Calculated properties

DFT (r2SCAN) gives NiK$_{2}$H$_{6}$ in Fm$\bar{3}$m a mean electron mass of 0.76 m_e. DFT (r2SCAN) gives C8H8BiCl3N4 in P-1 a r2SCAN gap without the coupling of 2.73 eV.